{"formula": "Sc3Cu2", "sg": "P4/mmm", "xc": "r2SCAN", "density of electronic states g(E) within roughly 0.2 eV on either side of the Fermi level [states/eV per atom]": 0.951}
{"formula": "Co2Pt2Ni3", "sg": "R3m", "xc": "PBEsol", "density of electronic states g(E) within roughly 0.2 eV on either side of the Fermi level [states/eV per atom]": 1.161, "spin polarisation near the Fermi level [%]": -69.94, "maximum spin magnetic moment on a single atom [μ_B]": 1.847}
{"formula": "(100) Ba5Sr4 surface", "sg": "I4/mmm, #139", "case": "21.5 Å film", "xc": "r2SCAN", "density of electronic states g(E) within roughly 0.2 eV on either side of the Fermi level [states/eV per atom]": 1.418}
{"formula": "Ba2As", "case": "(100) slab, about 10 Å thick", "xc": "LDA", "density of electronic states g(E) within roughly 0.2 eV on either side of the Fermi level [states/eV per atom]": 0.692}
{"formula": "(100) Sc5GeSe5 surface", "sg": "C2/m, #12", "case": "5.7 Å film", "xc": "r2SCAN+SOC", "density of electronic states g(E) within roughly 0.2 eV on either side of the Fermi level [states/eV per atom]": 0.329}
{"formula": "(110) ScPd6Ga2 surface", "sg": "C2/m, #12", "case": "7.7 Å film", "xc": "TM", "density of electronic states g(E) within roughly 0.2 eV on either side of the Fermi level [states/eV per atom]": 0.529}
{"formula": "ScAgZnAl", "sg": "F-43m", "case": "(110) surface, 9.1 Å film", "xc": "r2SCAN", "density of electronic states g(E) within roughly 0.2 eV on either side of the Fermi level [states/eV per atom]": 0.430}
{"formula": "(100) Pd3Au surface", "sg": "I4/mmm, #139", "case": "5.9 Å film", "xc": "HSE06", "density of electronic states g(E) within roughly 0.2 eV on either side of the Fermi level [states/eV per atom]": 0.799}